Calculated properties

Within DD-PBE0 on HSE06 geometries, the point defect Cu_{Si} in silicon (charge -2, spin 1/2, about Cs symmetry, nucleus: Si with 1 Cu at 2.31 Å and 3 Si at 2.34 to 2.37 Å, with the most spin) is found to have a Voronoi spin population of the atom of 0.206 electrons. a pair of neutral Nb and Ta atoms in vacuum (lowest electronic state found, relative to the separate atoms) was studied in scalar-relativistic CCSD(T) (remark: not checked against measurements; lacks spin-orbit coupling, which matters here; less sure, as one determinant describes the pair poorly), where its interaction potential at an internuclear distance of 2 Å equals -4.230 eV. The reaction O-H* + MoCl5 → O-MoCl4* + HCl at a full inhibitor layer of (dimethylamino)trimethylsilane (bound by SiMe3(NMe2) + H* → SiC3H9* + C2H7N; 0.7 per nm²) on methyl-terminated amorphous SiO2 with residual OH (2.8 Si-CH3 and 1.4 OH per nm²), a model of SiOCH (1.45 nm² cell) was studied in r²SCAN+rVV10 (remark: one patch of a glass that a learned potential made; the slab may have a lower form), where its net Bader charge of the reacting O atom at the TS equals -1.35 e, its net Bader charge of the reacting H atom at the TS equals 0.51 e, its net Bader charge of the reacting Mo atom at the TS equals 2.18 e and its net Bader charge of the reacting Cl atom at the TS equals -0.47 e. Within B2GP-PLYP-D3(BJ)//ωB97X-D3(BJ), the gas-phase dissociative electron attachment e⁻ + GaHMe2 → GaHMe⁻ + CH3 (remark: not checked against measurements) is found to have a thermochemical reaction threshold ΔE(0 K) of 2.23 eV. Within DFT (r2SCAN), an In atom (neighbours O at 2.07, 2.08, 2.13, 2.17 and 2.23 Å; nearest metal In at 3.24 Å; 4.49 Å from the defect) at an O vacancy (charge +1; the missing O was bonded to 2 In and 1 Ga; nearest metals Ga at 1.8 Å, In at 2.3 Å, In at 2.4 Å, Ga at 3.2 Å and In at 3.4 Å) in amorphous InGaZnO4 of low density (5.24 g/cm³) (remark: not checked against measurements; a learned potential made the glass; this method's Ga and In couplings were 30 to 70% too small in two measured radicals; the isotropic part lacks core polarization; this form is never the stable one in HSE06) is found to have an isotropic hyperfine interaction with the indium-115 nucleus of 84.2 MHz, a principal ¹¹⁵In hyperfine coupling constant of least magnitude of 82.6 MHz, a ¹¹⁵In A-tensor principal value (middle by absolute value) of 82.8 MHz and a ¹¹⁵In hyperfine coupling tensor principal component (largest in magnitude) of 87.2 MHz. Within ωB97M-V/SMD//B3LYP-D4, the first transition state in the aqueous cleavage of the Sc-O bond of Sc(OH)2(H2O)-OSc(OH)2(H2O) (a cluster model of Sc2O3) by HCl (3 further explicit waters, etchant at 1 mol/L, its parts already together, a path on which the metal first binds the new group; at this point: Sc-Cl forms) is found to have a Wiberg bond order (WBO) of the scandium–oxygen bond to the leaving group of 0.50, an IAO-derived charge of the scandium center of 1.39 e, an intrinsic atomic orbital (IAO) charge of the departing oxygen of -0.84 e and a Wiberg index for the partially formed Sc-Cl bond of 0.09. the perovskite polymorph of LaLuO3 ((001) film at 0% biaxial strain, space group Pnma, pseudocubic axes a ≤ b) was studied in DFT (LDA) (remark: the same calculation in r2SCAN+rVV10 missed its lab check; r2SCAN+rVV10 missed a lab check of how strain shifts anatase's soft mode), where its soft-mode frequency along the a axis equals 132 cm⁻¹, its soft-mode frequency along the b axis equals 90 cm⁻¹, its polar soft-mode frequency ω_SM along c equals 132 cm⁻¹, its a-axis soft-mode contribution normalized to the a-axis ionic dielectric constant equals 0.21, its Δε_soft/ε_ion along b equals 0.40 and its soft-mode share of the c-axis lattice permittivity equals 0.21. Within ωB97X-D3(BJ), gaseous Sn(NH2)3⁺ (singlet, cation of: triamidotin) (remark: a structure keeps a stray imaginary mode) is found to have a zero-point vibrational energy of 2.039 eV. the vapor-phase elimination of atomic Cl from GeCl(NH2) to give Ge(NH2) was studied in ωB97M-V//ωB97X-D3(BJ) (remark: not checked against measurements), where its bond dissociation energy D_0 equals 4.19 eV. Within DFT (r2SCAN), polar orthorhombic Hf0.5Zr0.5O2 (space group 29) with a cation-site Ti fraction of 6.25% (stress-free, one quasi-random Hf15Zr15Ti2O64 cell) (remark: not checked against measurements) is found to have an ε_∞ (mean) of 4.99. The removal of one surface atom as H2O(g) on hydroxylated anatase-phase TiO2(001), 4.7 terminal OH per nm², after adsorbing 6.2 HF per nm² (1.28 nm² cell) was studied in r²SCAN+rVV10 (remark: not checked against measurements; a rebuilt layer, which a real surface needn't reach; an upper bound), where its lowest-energy removal cost among the sites examined, any ligands taken off the surface equals 0.95 eV. A Zn atom (neighbours O at 1.98, 2.06, 2.08 and 2.32 Å; H at 1.71 Å; nearest metal Zn at 2.82 Å; 1.71 Å from the defect) at interstitial H (charge -1; as H on metal; nearest metals Zn at 1.7 Å, Zn at 1.8 Å, In at 2.7 Å, Zn at 2.7 Å and Zn at 2.9 Å) in amorphous ternary oxide containing indium and zinc in a mole ratio of 1 to 3 was studied in HSE06 ΔSCF on r²SCAN geometries (remark: not checked against measurements; a learned potential made the glass; usually not the lowest form at this charge; without the cell's charged background, about 0.2 eV higher per unit of positive charge), where its ΔBE(Zn 2p) relative to the Zn mean in the defect-free film equals 0.13 eV.